Computed values

Task: estimate the HSE06+D3(BJ) result for Sb₂AsTeS (No. 12) (remark: doubtful: it includes the strain energy of another functional's geometry).
Answer: Sb₂AsS₂–Sb₂AsTe₂ mixing energy (C2/m endmembers as reference) 4.005 meV/atom

Q: What does r²SCAN+D3(BJ) give for Sb4As2TeS3 (Cm)?
A: The Sb₂AsS₂–Sb₂AsTe₂ mixing energy (C2/m endmembers as reference) is 3.868 meV/atom.